## V₂Zn₄O₉ (P2₁, No. 4), free carriers (electrons)
hybrid DFT (HSE06) results
highest power factor over relaxation time (300 K): 5.5 ×10¹⁰ W/(m K² s)
highest power factor over relaxation time (600 K): 6.9 ×10¹⁰ W/(m K² s)
highest power factor over relaxation time (900 K): 6.9 ×10¹⁰ W/(m K² s)